Calculated properties

Q: What does r2SCAN+rVV10 with HSE06 band edges give for Cu on W's site in 2H-WS2 (P63/mmc) (remark: less sure for a partly filled d or f shell; a lower state may be missing; this method missed its lab check)?
A: The (-1/-2) charge transition level above the VBM is 1.19 eV and the (-1/-2) charge transition level below the CBM is 0.39 eV.

Task: estimate the DFT-HSE06 result for Cu_{Si} in 4H-silicon carbide (P6₃mc) (most stable configuration of each charge state) (remark: not checked against measurements).
Answer: (-1/-2) charge transition level above the VBM 1.95 eV, linear pressure coefficient of ε(-1/-2) − E_VBM 6 meV/GPa and shift per unit pressure of the (-1/-2) trap depth measured from the conduction band edge, EC − ET -4 meV/GPa

Task: estimate the r2SCAN+rVV10 with spin–orbit coupling result for S-substitutional Hf in freestanding ML 1T-HfS₂ (remark: such values missed their lab check).
Answer: (0/-1) charge transition level above the VBM 1.64 eV, (0/-1) charge transition level below the CBM -0.08 eV, ε(0/-1) vs. vacuum -5.00 eV, (-1/-2) charge transition level above the VBM 2.09 eV, (-1/-2) charge transition level below the CBM -0.53 eV and ε(-1/-2) vs. vacuum -4.55 eV

Q: What does DD-RSH-CAM give for Mo on Ti's site in cubic SrTiO3 (Pm-3m) (remark: less sure for a partly filled d or f shell; a charge may not be stable)?
A: The (+1/0) charge transition level above the VBM is 3.04 eV and the (+1/0) charge transition level below the CBM is 1.23 eV.

Task: estimate the r2SCAN with HSE06 band edges result for Cu_{Si} in GeSi₃ (P-4m2) (chemically ordered alloy, 2g lattice site, coordination shell of 2 Si and 2 Ge with mean radius 2.38 Å) (remark: less sure for a partly filled d or f shell; this method missed its lab check).
Answer: (0/-1) charge transition level above the VBM 0.31 eV and (0/-1) charge transition level below the CBM 0.61 eV

Task: estimate the rev-vdW-DF2 result for Ta substituting for W in an isolated 2H-WSe₂ monolayer biaxially stretched by 2% (remark: such values missed their lab check).
Answer: (0/-1) charge transition level above the VBM 0.43 eV, (0/-1) charge transition level below the CBM 0.93 eV and ε(0/-1) vs. vacuum -4.97 eV

Task: estimate the r2SCAN with HSE06 band edges result for K_{Si} in alpha-silicon nitride (at the 6c position, 4 × N at ⟨d⟩ = 1.74 Å) (remark: an unsure finite-size correction; the host's gap may be too narrow).
Answer: (-2/-3) charge transition level above the VBM 3.48 eV and (-2/-3) charge transition level below the CBM 2.66 eV

Task: estimate the r2SCAN with HSE06 band edges result for C_{O} in HfO₂ (hafnia) (Pca2₁) (Wyckoff 4a site, coordinated by 4 Hf and 3 O, mean neighbour distance 2.33 Å) (remark: the host's gap may be too narrow).
Answer: (+4/+3) charge transition level above the VBM 2.61 eV, (+4/+3) charge transition level below the CBM 3.47 eV, (-1/-2) charge transition level above the VBM 3.09 eV and (-1/-2) charge transition level below the CBM 3.00 eV

Task: estimate the r2SCAN with HSE06 band edges result for As_{Zr} in ZrO₂ (zirconium dioxide) (P4₂/nmc) (remark: the host's gap may be too narrow; this method missed its lab check).
Answer: (+1/-1) charge transition level above the VBM 3.39 eV and (+1/-1) charge transition level below the CBM 2.32 eV

Q: What does HISS give for V_{Al} in α-aluminum oxide (total spin moment of 1 μB in the -2 charge state and 0 μB in the -3 charge state) (remark: this method missed its lab check)?
A: The (-2/-3) charge transition level above the VBM is 2.42 eV and the (-2/-3) charge transition level below the CBM is 7.02 eV.

Task: estimate the rev-vdW-DF2 result for (CO)_Se in free-standing monolayer InSe (remark: the same atoms are lower as another defect; such values missed their lab check).
Answer: (+1/0) charge transition level above the VBM 0.47 eV, (+1/0) charge transition level below the CBM 0.99 eV, ε(+1/0) vs. vacuum -5.68 eV, (0/-1) charge transition level above the VBM 1.62 eV, (0/-1) charge transition level below the CBM -0.15 eV and ε(0/-1) vs. vacuum -4.54 eV

Task: estimate the DFT-r2SCAN result for Cᵢ in AlN (aluminum nitride) (M_tot = 1 μ_B at q = -1, M_tot = 0 μ_B at q = -2, metastable state at q = -2) (remark: this method missed its lab check).
Answer: (-1/-2) charge transition level above the VBM 4.10 eV and (-1/-2) charge transition level below the CBM 0.81 eV

Task: estimate the r2SCAN+rVV10 result for a vacancy of W in free-standing monolayer WSSe (Janus 2H) (remark: such values missed their lab check).
Answer: (-1/-2) charge transition level above the VBM 2.01 eV, (-1/-2) charge transition level below the CBM -0.16 eV and ε(-1/-2) vs. vacuum -3.65 eV

Task: estimate the dielectric-dependent range-separated hybrid r2SCAN result for NH_S substitutional complex in monolayer 1T-SnS₂ without substrate (remark: the defect holds the carrier little better than the perfect sheet does; such values missed their lab check).
Answer: (+2/0) charge transition level above the VBM 0.51 eV, (+2/0) charge transition level below the CBM 3.08 eV and ε(+2/0) vs. vacuum -7.52 eV

Q: What does r2SCAN with HSE06 band edges + a polaron self-interaction correction give for Zn_{Zr} in HfZrO₄ (HZO) (Cmmm) (remark: the host's gap may be too narrow; the carriers probably lie mostly on the host's atoms)?
A: The (+2/-1) charge transition level above the VBM is 0.77 eV, the (+2/-1) charge transition level below the CBM is 4.53 eV, the (-1/-2) charge transition level above the VBM is 0.89 eV and the (-1/-2) charge transition level below the CBM is 4.41 eV.

Q: What does r2SCAN with HSE06 band edges + a polaron self-interaction correction give for La_{Ti} in tetragonal perovskite BTO (remark: the perfect host is probably unstable at 0 K; less sure for a partly filled d or f shell; the host's gap is unsure; this method missed its lab check)?
A: The (0/-1) charge transition level above the VBM is 0.41 eV and the (0/-1) charge transition level below the CBM is 2.90 eV.

Task: estimate the DFT-HSE06 result for amorphous Ga₂O₃ containing an O_i defect (at a site where it rests at charge 0 as a peroxide ion, with O bonded to Ga at 2.14 Å, Ga at 2.16 Å, and O bonded to Ga at 1.84 Å) (remark: a learned potential made the glass; not checked against measurements, and a related check on crystals missed; one site in one model).
Answer: (0/-2) charge transition level above the VBM 1.93 eV

Q: What does r2SCAN+rVV10 with spin–orbit coupling give for an interstitial N atom located within the sheet of suspended monolayer WSi₂N₄ (remark: the same atoms are lower as another defect; an unsure charge correction; such values missed their lab check)?
A: The (-1/-2) charge transition level above the VBM is 2.70 eV, the (-1/-2) charge transition level below the CBM is -0.48 eV and the ε(-1/-2) vs. vacuum is -2.51 eV.

Task: estimate the DD-r2SCAN result for V_{Si} in Si (silicon) (most stable configuration of each charge state) (remark: the spin is unsure).
Answer: (+1/0) charge transition level above the VBM 0.18 eV, linear pressure coefficient of ε(+1/0) − E_VBM -84 meV/GPa and shift per unit pressure of the (+1/0) trap depth measured from the conduction band edge, EC − ET 67 meV/GPa

Q: What does r2SCAN+rVV10 with spin–orbit coupling give for a single S vacancy in suspended monolayer 2H-MoS₂ subjected to 2% equibiaxial tension (remark: such values missed their lab check)?
A: The (0/-1) charge transition level above the VBM is 1.23 eV, the (0/-1) charge transition level below the CBM is 0.06 eV and the ε(0/-1) vs. vacuum is -4.78 eV.

Task: estimate the r2SCAN+rVV10 result for Ta on Mo's site in free-standing monolayer 2H-MoTe2 (remark: such values missed their lab check).
Answer: (0/-1) charge transition level above the VBM 0.37 eV, (0/-1) charge transition level below the CBM 0.80 eV and ε(0/-1) vs. vacuum -4.70 eV

Q: What does DD-r2SCAN give for the Li_{Zn}-V_{Zn} associate in ZnO (zinc oxide) (most stable configuration of each charge state) (remark: the pair may not be bound; its two charges lie on unlike sites or axes; not checked against measurements)?
A: The (-2/-3) charge transition level above the VBM is 2.57 eV, the linear pressure coefficient of ε(-2/-3) − E_VBM is 6 meV/GPa and the shift per unit pressure of the (-2/-3) trap depth measured from the conduction band edge, EC − ET is 10 meV/GPa.

Q: What does DD-RSH-CAM give for Hᵢ in alpha-tellurium dioxide (P4₁2₁2) (remark: the host's gap may be too wide; not checked against measurements)?
A: The (+1/-1) charge transition level above the VBM is 3.35 eV and the (+1/-1) charge transition level below the CBM is 1.58 eV.

Q: What does G₀W₀@r2SCAN + r2SCAN relaxation energies give for W on Ga's site in wurtzite GaN (P63mc) (remark: spin-orbit coupling matters here, and is left out; less sure for a partly filled d or f shell; an unsure finite-size correction; the host's gap may be too narrow; not converged with the cell's size; not checked against measurements)?
A: The (+3/+2) charge transition level above the VBM is 1.57 eV.